Simulation summary

r2SCAN meta-GGA gives Zr4CS [C2/m] an interband contribution to ε_2 at 0.5 eV of 44, an interband contribution to ε_2 at 0.75 eV of 34, an interband contribution to ε_2 at 1 eV of 27, an interband contribution to ε_2 at 1.25 eV of 26, an interband contribution to ε_2 at 1.5 eV of 24 and an interband contribution to ε_2 at 2 eV of 18.
r2SCAN meta-GGA gives LaAgZnIn [F-43m] an interband contribution to ε_2 at 0.5 eV of 8.3, an interband contribution to ε_2 at 0.75 eV of 11, an interband contribution to ε_2 at 1 eV of 30, an interband contribution to ε_2 at 1.25 eV of 32, an interband contribution to ε_2 at 1.5 eV of 37 and an interband contribution to ε_2 at 2 eV of 16.
r2SCAN meta-GGA predicts that La2InGe2 [P4/mbm] has an interband contribution to ε_2 at 0.5 eV of 18, an interband contribution to ε_2 at 0.75 eV of 21, an interband contribution to ε_2 at 1 eV of 27, an interband contribution to ε_2 at 1.25 eV of 36, an interband contribution to ε_2 at 1.5 eV of 30 and an interband contribution to ε_2 at 2 eV of 23.
r2SCAN meta-GGA predicts that FeRhPt2 [Cmmm] has an interband contribution to ε_2 at 3 eV of 14 and an interband contribution to ε_2 at 5 eV of 6.0.